PET-OMAD-S+D3(BJ) (machine-learned potential) predicts that Al2In2S5O (C2, no. 5) (uniaxially strained by +1% along [100]) has a cell volume per atom of 17.3 A^3/atom.